DFT results

According to rev-vdW-DF2, the band of the bend of CH bonded to two C and Ru (mixed with the skeletal bend at CH bonded to two C and Ru; the 6th highest in wavenumber of 6 such; 5 modes per cell) at the reacting site before the step O-Ru(C5H5)(CO)2* + H2O → O-Ru(OH)(CO)2* + CpH (earlier: RuCpEt(CO)2 binds at O-H and loses Et as C2H6) on OH-terminated α-cristobalite SiO$_2$(101) with 4.9 single Si-OH groups per nm² (cell covering 1.6 square nanometres) (remark: such values missed their lab check in r2SCAN+rVV10) has an intensity-weighted ⟨ν̃_harm⟩ of 817 cm^-1.